Calculated properties

Co0.746Rh0.254 (Fm-3m), random alloy by DFT (r2SCAN) => mixing energy 25.1 meV/atom, interaction parameter 0.132 eV per shared site, net spin moment 1.67 μB/atom, density 9.84 g/cm³, volume above Vegard's law 2.6 %
SrLaMgTaO6 (Pc), N on O's site, site 2a at 0.5 0.03 0.71, in the growth that favours it most by r²SCAN with HSE06 band edges (remark: further charges may be stable) => formation energy with Fermi level in mid gap 1.34 eV
Si5O25P6 (#148), V_O (q = 0), site 18f at 0.06 0.21 0.96, O-rich by DFT (r2SCAN) => unrelaxed formation energy 5.58 eV, change of net moment 0.0 μB
hafnon (HfSiO4), Hf_i by r²SCAN with HSE06 band edges => transition level above valence band (+1/0) 5.59 eV, transition level below conduction band (+1/0) 1.66 eV